Simulation summary

HSE predicts that Cu₂InAlTe₄ (100) (space group I-4, No. 82) (slab thickness = 12.2 Å) has an electron affinity (EA) of 3.4 eV. HSEsol predicts that InGa₄N₂As₃ (11-20) (space group R3m, No. 160) (slab thickness = 3.7 Å) has an electron affinity (EA) of 3.5 eV. TASK predicts that CaLaCuTe₃ (110) (space group P2₁/m, No. 11) (slab thickness = 7.7 Å) has an electron affinity (EA) of 2.3 eV. rSCAN predicts that the (100) surface of SrS3 (space group Aea2) (6.7 Å film) has an electron affinity (EA) of 3.5 eV. sX-LDA gives Al₅P₂Sb₃ (100) (space group Imm2, No. 44) (slab thickness = 4.2 Å) an electron affinity (EA) of 3.9 eV. DFT-LDA predicts that a 2D sheet of SrPb₂O₂Cl₂ (space group C2/m, No. 12) (2-layer stack) has an electron affinity (EA) of 3.7 eV. r²SCAN gives TiSiO₄ (010) (space group P2₁/c, No. 14) (slab thickness = 8.8 Å) an electron affinity (EA) of 5.4 eV. HSE gives InGa₂B₂Sb₅ (11-20) (space group R3m, No. 160) (slab thickness = 8.2 Å) an electron affinity (EA) of 4.1 eV. r²SCAN predicts that orthorhombic AgInSe₂ (100) (slab thickness = 11.0 Å) has an electron affinity (EA) of 4.7 eV. r²SCAN gives LaZnPO (100) (space group P4/nmm, No. 129) (slab thickness = 12.0 Å) an electron affinity (EA) of 2.5 eV. HSE gives the (010) surface of Ag2TeS2Se (space group Cmc21) (8.4 Å film) an electron affinity (EA) of 3.8 eV. r²SCAN+D3(BJ)-ATM predicts that the (100) surface of Ga5As4Sb (space group I-4) (13.6 Å film) has an electron affinity (EA) of 3.6 eV. HSE gives a (001) thin film of Ni₄ZnO₅ (≈7-Å-thick layer, film plane {110} in the underlying cubic frame, outermost Ni exchanged for Mn) (remark: doubtful) an electron affinity (EA) of 3.1 eV. TPSS predicts that MgSnN₂ (110) (space group I-42d, No. 122) (slab thickness = 3.4 Å) has an electron affinity (EA) of 4.0 eV. r²SCAN predicts that the (11-20) surface of InGaP2 (space group R-3m) (9.9 Å film) has an electron affinity (EA) of 4.1 eV. HISS predicts that GaAl₄AsSb₄ (11-20) (space group R3m, No. 160) (slab thickness = 8.6 Å) has an electron affinity (EA) of 3.9 eV.